Calculated properties

We ran HSE06 with spin-orbit coupling where it matters, over all directions on LaV3O9 (P21/m) and found that its mean electron mass is 2.90 m_e.
When Tl3NbSe4 (I-43m) is calculated with r2SCAN, without spin-orbit coupling, over all directions, the mean electron mass is 1.75 m_e.
We ran r2SCAN+rVV10, without spin-orbit coupling, over all directions on CdAlSbS (Cc) and found that its mean electron mass is 0.14 m_e.
We ran r2SCAN+rVV10 on Sc$_{3}$GaO$_{6}$ (R-3, no. 148) and found that its mean electron mass is 3.67 m_e.